{"formula": "In₂Al₂NAs₃", "sg": "P4̄m2", "xc": "PBEsol", "volume [Å³ per atom]": 22.0}
{"formula": "intermetallic Ru₇Sn₃", "sg": "C2/m", "xc": "r²SCAN", "volume [Å³ per atom]": 15.5}